Computed values

compound, space group, functional, remark, net spin moment [Bohr magnetons per atom]
Y₄Ir₇Ge₆, "Im-3m, #229", r2SCAN+rVV10, -, 0.00
SmCu₂Si₂, "I4/mmm, #139", r²SCAN, 4f moments left out, 0.00
Y₃MgAl, "P4₂nm, #102", r²SCAN, -, 0.18
Y₂MgN, "Cmcm, #63", r²SCAN, -, 0.00